First-principles data

We ran OFR2 on MgTiRuIr (F-43m) (+2% equibiaxial strain in (111), other strain components zero) and found that its electronic DOS in a window of about ±0.2 eV centered on the Fermi energy is 0.710 states/eV per atom, its mean Fermi speed is 4.391 10⁵ m/s, its strain energy per atom is 14.82 meV per atom and its half-trace of the in-plane stress tensor (compression negative) is 8.338 GPa.

We ran vdW-DF-C09 on Ru2Al3 (I4/mmm) and found that its electronic DOS in a window of about ±0.2 eV centered on the Fermi energy is 0.285 states/eV per atom.

We ran PET-MAD-S 1.6 (machine-learned potential) on Ti₆PdCd (Pm-3) and found that its formation energy is -0.17 eV per atom.

We ran r²SCAN on LaInS2 (R-3m) and found that its formation energy is -1.64 eV per atom.